Compound; Space group; Case; Theory; Remark; Result
Ni3Ti2Si4; Cmce; -; GGA-PBEsol; -; bulk modulus B 191 GPa
Ba4P2O; Cmce; -; PET-MAD-S 1.6 (machine-learned potential); -; V/N 31.8 Å3/atom
CuNi4Y2P3; P-4m2; neutral point defect V_{P} (4-fold site), supercell of 40 atoms; r2SCAN meta-GGA; -; "mean radial displacement of the defect's first coordination shell (positive outward) 0.160 Å; maximum host-atom displacement Δr_max 0.160 Å"
ThSi2-type YSi2; I41/amd; (110) surface, 13.8 Å film; rev-vdW-DF2; -; density of states within about 0.2 eV of the Fermi energy 0.463 states/eV per atom
InSn2; I4/mmm; -; TM; -; density of states within about 0.2 eV of the Fermi energy 0.518 states/eV per atom
PbCdAg12Mg10; C2/m; -; PET-OMat-S (machine-learned potential); -; V/N 19.1 Å3/atom
HfLa2MgO6; -; (11-20)-oriented slab, roughly 11 Å in thickness, outermost O sites occupied by Se; HSE06 hybrid DFT; -; theoretical direct gap Eg,dir 3.762 eV
MoCr7Ta4; P2/m; distant pair; SevenNet-0 (machine-learned potential); -; pairwise interaction energy ΔE_int (positive = repulsive) 0.027 eV
LiN3; C2/m; Na substituting for Li, 1 in 12; M05; -; "theoretical widest band gap in the vicinity of the Fermi level 6.132 eV; theoretical gap between the highest occupied and lowest unoccupied levels 6.132 eV"
Sn6MgBa2; P-3m1; -; MACE-MPA-0 (machine-learned potential); without LO-TO splitting; top zone-centre optical mode 170 1/cm
VNb5; C2/m; (100) facet, 9.7 Å thick; r2SCAN meta-GGA; -; density of states within about 0.2 eV of the Fermi energy 1.063 states/eV per atom
In3Ni3Lu2Y; Amm2; -; MACE-MPA-0 (machine-learned potential); -; bulk modulus B 84 GPa
Al2Sr3Ge2; Immm; -; r2SCAN+rVV10; -; density of states within about 0.2 eV of the Fermi energy 0.255 states/eV per atom
PtRh2Fe; P4/mmm; neutral point defect V_{Rh}, supercell of 32 atoms; LDA (VWN); doubtful; total spin moment ms of the cell 30.62 μ_B
GaZr2; P63/mmc; -; r2SCAN meta-GGA; -; density of states within about 0.4 eV of the Fermi energy 0.877 states/eV per atom
Al3AuY3Si2; P-62m; (10-10) facet, 6.0 Å thick; HSE06 hybrid DFT; doubtful; work function 2.94 eV